First-principles data

Formula	Symmetry	Case	Theory	Remark	Result
a-SiO<sub>2</sub> functionalized with OH at 4.1 groups/nm²	-	surface O atom (bonded to Si, and to Si of the adsorbate; 0.4 Å below the adsorbate-free surface's top heavy atom) beside the adsorbed product of the step O-H* + SiPh(OMe)3 → O-Si(OMe)3* + C6H6, surface concentration Γ = 0.69 nm⁻²	r2SCAN+rVV10	one small patch, and a learned potential made the glass; the surface is metastable, as it has a lower form; the product may have lower forms	bond length d(O-Si) 1.61 Å; surface–adsorbate O–Si bond length 1.62 Å
scission of SiCl<sub>2</sub>F* into SiClF* and Cl* on the (011) face of IrSi terminated by Si (axes b < a < c)	-	-	harmonic transition-state theory on RPBE//rev-vdW-DF2	-	log10 of the forward rate coefficient in s⁻¹ at 200 °C 12.2; log10 of the forward rate coefficient in s⁻¹ at 300 °C 12.3; log10 of the forward rate coefficient in s⁻¹ at 400 °C 12.3; log10(k<sub>rev</sub>/s⁻¹) at 300 °C, per site at unit coverages 6.2
CF2O adsorbed on Ru(0001)	-	-	rev-vdW-DF2	some starts fell apart, so it may be short-lived	ΔE<sub>ZPE</sub>,ads -0.02 eV; Bader charge on the adsorbate (net) -0.81 e; work function change upon adsorption at one adsorbate per 1.02 nm² 0.46 eV; highest harmonic vibrational frequency of the adsorbate 969 cm^-1
β-Si<sub>3</sub>N<sub>4</sub> (0001) facet functionalized with NH<sub>2</sub> at 6.0/nm² and NH at 6.0/nm²	-	adsorbed product of the step Hf-N-H* + TaCl5 → Hf-N-TaCl4* + HCl (earlier: HfCl4 binds at N-H and loses Cl as HCl, then NH3 replaces the grafted group's Cl with NH2, releasing HCl (three times)), surface concentration Γ = 0.67 nm⁻²	r2SCAN on r2SCAN+rVV10 geometries	the product may have lower forms	vacuum level with the adsorbate relative to that of the adsorbate-free surface 2.28 eV
the MnP-type NiSi(010) / 7 O atoms per nm² / MnP-type NiSi(010) junction	-	listed from the bottom up, close-packed rows parallel	DFT (r2SCAN)	this method missed its lab check; an idealized interface	smallest work of separation among the possible fracture planes 1.99 J/m^2
low-density amorphous InGaZnO<sub>4</sub> (5.24 g/cm³)	-	Ga atom (bonded to 4 O at 1.80 to 1.92 Å), defect-free quenched configuration #6	DFT (r2SCAN)	such values missed their lab check; a learned potential made the glass	⁷¹Ga QCC (C_Q) 26.9 MHz; asymmetry parameter η of the electric field gradient tensor 0.28
aqueous reaction Si(NH<sub>2</sub>)<sub>2</sub>F-NH<sub>2</sub> + F⁻ (Si–N cleavage, SiN_x cluster model)	-	3 extra explicit H2O, [etchant] = 1 M, associative pathway	ωB97M-V/SMD//B3LYP-D4	this method missed its lab check	ΔG of the reactant complex vs. separated reactants (25 °C) 37.0 kJ/mol; free energy of the Si–O bond-forming transition state TS1 relative to the isolated reactants at 25 °C 67.5 kJ/mol; Gibbs energy change from the separated reactants to the first intermediate (adduct) at 25 °C 54.8 kJ/mol; G(TS2, 2 H transfers) − G(separated reactants) at 25 °C 74.7 kJ/mol; Gibbs energy ΔG of the 2nd intermediate (addition complex) relative to the infinitely separated reactants at 25 °C -8.1 kJ/mol; relative free energy ΔG of the adduct INT3 at 25 °C with the separated reactants as reference -3.5 kJ/mol
Sn at an Ta site in a-TaC	-	mean of the per-site values	PBEsol on r2SCAN geometries	not checked against measurements; a learned potential made the glass	E<sub>f</sub> of the substitutional defect relative to bulk Sn and bulk Ta 3.86 eV
barium-doped tetragonal Hf<sub>0.5</sub>Zr<sub>0.5</sub>O<sub>2</sub> (space group P42/nmc) with Ba on 3.12% of its cation sites and compensating vacancies on 1.56% of its O sites	-	film constrained in plane to the (001) net of the polar phase, biaxially strained by -3%, own lowest-energy orientation, alloy modeled by one Zr<sub>16</sub>Hf<sub>15</sub>BaO<sub>63</sub> SQS	r2SCAN+rVV10	the tetragonal cell is distorted, and is tetragonal only on average	density 8.296 g/cm^3; effective polar phonon frequency 275 cm^-1
SiH<sub>2</sub>(OH)-Si(SiH<sub>3</sub>)<sub>2</sub>GeH<sub>3</sub>/OH⁻ etch reaction (SiGe cluster model, Si-Si bond breaking, aqueous)	-	3 extra explicit H2O, [etchant] = 1 M, associative pathway	LC-ωPBE-D3(BJ)/SMD//B3LYP-D4	this method missed its lab check	largest free energy barrier at 25 °C measured from the reactants or any preceding minimum 58.7 kJ/mol; lg(k/s⁻¹) per bond from Eyring theory at 25 °C and c(etchant) = 1 mol/L 2.5
S-covered Al(110) at a coverage of 6.7 S atoms/nm², starting from the clean surface	-	0.90 nm² slab cell	r2SCAN+rVV10	a rebuilt layer, which a real surface needn't reach	N<sub>broken</sub> (back bonds, per cell) 14
gas-phase protolysis Ir(acac)(CO)2 + HI → IrI(CO)2 + Hacac	-	Hacac: acetylacetone (enol), acac: acetylacetonate	r2SCAN-D4//ωB97X-D3(BJ)	the same calculation in ωB97M-V missed its lab check on activation energies; the saddle lies below the separated products	singlet TS enthalpy relative to isolated reactants (T = 298 K) 48.2 kJ/mol
F-Si(100)(2×1) with one Si-F bond on each dimer atom	-	one impact of a neutral 5 eV H atom, incident along the normal, on a line that passes 1.31 Å from Si 2.5 Å below the top and 0.63 Å from Si 3.9 Å below the top, slab at 0 K	r2SCAN molecular dynamics	not checked against measurements; one trajectory, not a mean	no. of slab bonds still broken at the end 0.00
gas-phase reaction VO(OiPr)3 → VO(OH)(OiPr)2 + propene	-	-	PBE0-D3(BJ)	not checked against measurements	one-step activation enthalpy at 298 K 233.5 kJ/mol; ΔS‡ (298 K, 1 bar), one step 23 J/(mol K)
gaseous ZnCl2(C2H4)	-	name: dichloro(ethylene)zinc	ωB97M-V without VV10//ωB97X-D3(BJ)	-	dipole moment 3.78 D
hydroxylated monoclinic HfO2(-111), with 2.3 terminal OH and 2.3 bridging OH per nm²	-	C atom (bonded to 3 H and N; one of 6 alike) of intact adsorbed HfCp(NMe2)3, coverage 0.76 per nm²	r2SCAN ΔSCF on r2SCAN+rVV10 geometries	its lab check passed, but had no case like this	carbon 1s ionisation energy referred to the adsorbate-free surface's vacuum level after calibration against a single measured line 290.53 eV
vacancy-compensated Zn-doped wurtzite Al<sub>0.67</sub>Sc<sub>0.33</sub>N (Zn on 6.25% of cation sites, vacancies on 2.08% of N sites)	-	zero pressure, one Al<sub>29</sub>Sc<sub>16</sub>Zn<sub>3</sub>N<sub>47</sub> SQS, single-domain state	hybrid DFT (HSE06)	not checked against measurements	elastic modulus C11 289 GPa; elastic modulus C12 139 GPa; elastic modulus C13 125 GPa; elastic modulus C33 196 GPa; elastic modulus C44 93 GPa
gaseous PtOBr2⁻	-	doublet, anion of: dibromooxoplatinum	ωB97X-D3(BJ)	-	q<sub>Hirshfeld</sub>(Pt) 0.19 e; q<sub>Hirshfeld</sub>(O) -0.35 e; Hirshfeld partial charge on each bromine atom -0.42 e; Hirshfeld spin on Pt 0.26; Hirshfeld spin on O 0.68; per-atom Br Hirshfeld spin population 0.03
tetragonal AgSbTe<sub>2</sub>	P4/mmm	DFT-r2SCAN optimised crystal structure	hybrid DFT (HSE06)	without dispersion, so weakly bound layers or chains may lie too far apart; the lattice has imaginary phonons at 295 K in one or more functionals	ρ₀λ product along a (constant mean free path approximation) 23.3 ×10⁻¹⁶ Ω m²; product of bulk resistivity and electron mean free path for current along c, with constant mean free path 34.0 ×10⁻¹⁶ Ω m²; ρ×λ figure of merit (constant mean free path, from the isotropic average of the conductivity tensor) 26.0 ×10⁻¹⁶ Ω m²
alpha-Al<sub>2</sub>O<sub>3</sub>	-	substitutional S on the O site, total spin moment of 1 μB in the +3 charge state and 0 μB in the +2 charge state, with a metastable structure in the +2 charge state	hybrid DFT (HSE06)	it has rearranged away from the named sites; one charge is never the lowest (negative U); one vibration describes it poorly; such values missed their lab check	S<sub>HR</sub> in charge state +3, from the geometry of charge state +2 55; effective phonon energy ħΩ in charge state +3, along the +3/+2 configuration coordinate 28 meV; S<sub>HR</sub> in charge state +2, from the geometry of charge state +3 76; effective phonon energy ħΩ in charge state +2, along the +3/+2 configuration coordinate 34 meV; emission bandwidth at 0 K for electron capture by a center of charge +3 0.65 eV
substitutional Cu on W sites at the (114)[1-10] symmetric tilt grain boundary of C11b-WSi<sub>2</sub>	-	areal solute density 1/0.82 nm⁻²	DFT (r2SCAN)	not checked against measurements	energy of the solute at its most stable segregation site minus that on a substitutional site in bulk WSi<sub>2</sub> -1.78 eV
cubic PtAl	P2<sub>1</sub>3	Al self-interstitial	RPBE	the same calculation in r2SCAN missed its lab check on diffusion in compounds; its lowest form is Al on Pt's site plus Pt interstitial	activation barrier for hopping 0.53 eV; activation enthalpy of diffusion, ΔH<sub>f</sub> + ΔH<sub>m</sub>, at stoichiometry and 300 °C 4.72 eV; migration energy referenced to the lowest-energy metastable state on the migration path 0.02 eV
gas-phase dissociative ionization e⁻ + AuMe(PF3) → Au(PF3) + CH3⁺ + 2 e⁻	-	-	r2SCAN-D4//ωB97X-D3(BJ)	not checked against measurements	thermodynamic threshold energy at 0 K 13.31 eV
wurtzite Zn0.67Mg0.33O with Sr on 8.33% of the cation sites	-	stress-free, one quasi-random Zn28Mg16Sr4O48 cell, uniform polarization reversal through the layered hexagonal structure	r2SCAN+rVV10	-	cell volume per cation at the saddle point 23.63 Å³; axial ratio c/a of the saddle-point configuration 1.292; calculated band gap (at the transition state) 2.0 eV
adsorbed CH<sub>2</sub>CHC(O)CHCHC on Rh(211)	-	-	optB88-vdW//rev-vdW-DF2	the same calculation in rev-vdW-DF2 missed its lab check	formation energy relative to CH<sub>4</sub>(g), H<sub>2</sub>O(g) and H<sub>2</sub>(g) 5.17 eV
substitutional F on the O site in amorphous In-Zn-O (In:Zn = 1:5)	-	O site with initial bond lengths O–Zn 2.02, 2.04, 2.05 Å and O–In 2.30 Å, Fermi level at the CBM, chemical potentials from ½F<sub>2</sub> and ½O<sub>2</sub>	hybrid DFT (HSE06)	a learned potential made the glass; not checked against measurements; one site in one model	formation energy in charge state +1 -1.03 eV
reactant-side complex (gas-phase insertion, Ta(CH<sub>3</sub>)<sub>3</sub>Cl<sub>2</sub> + SiH<sub>2</sub> → Ta(SiH<sub>2</sub>Cl)(CH<sub>3</sub>)<sub>3</sub>Cl)	-	calculated as a singlet	PBE0-D3(BJ)//ωB97X-D3(BJ)	not checked against measurements	enthalpy minus the summed enthalpies of the isolated reactants, all at 298 K -83.6 kJ/mol
dissociative electron capture by gaseous InCl<sub>3</sub>(OH<sub>2</sub>) to give InCl<sub>2</sub>(OH<sub>2</sub>)⁻ and atomic chlorine	-	-	PBE0-D3(BJ)//ωB97X-D3(BJ)	not checked against measurements	thermodynamic threshold energy at 0 K 0.65 eV
adsorbed CH<sub>3</sub>CN on Mo(110)	-	-	rev-vdW-DF2	-	smallest bond length between C of the adsorbate and Mo of the surface 2.21 Å; smallest bond length between N of the adsorbate and Mo of the surface 2.03 Å; adsorbate C–H bond length 1.10 Å; C-C bond length of the adsorbed species 1.51 Å; adsorbate C–N bond length 1.37 Å
H_i in a-Ga<sub>2</sub>O<sub>3</sub>	-	over 32 sampled electron-trap-capable sites, E<sub>C</sub> − E<sub>F</sub> = 0 eV	hybrid DFT (HSE06)	a learned potential made the glass	percentage of sites whose stable charge state is +1 62 %; percentage of sites whose stable charge state is -1 38 %
rhombohedral Al<sub>5</sub>Mo	R-3c	vacancies created by randomly removing Mo atoms, c = 6.2/100 per lattice site, or 38% relative to Mo sites only	LDA on PBEsol geometries	-	g(E<sub>F</sub>), electronic density of states per atom at the Fermi level 0.33 states/(eV atom)
formation of Ir(SiH<sub>3</sub>)<sub>2</sub>Cl(CO)<sub>2</sub> from IrCl(CO)<sub>2</sub> and Si<sub>2</sub>H<sub>6</sub> by gas-phase oxidative addition	-	-	ωB97X-D3(BJ)	-	Si–Si distance of the broken bond in the product 2.91 Å; Mayer index of the scissile Si–Si bond after cleavage, in the product 0.23; length of the new iridium–silicon bond in the reaction product 2.35 Å; Mayer bond index for the Ir-Si bond formed in the product 0.88; Hirshfeld charge on Ir in the product 0.02 e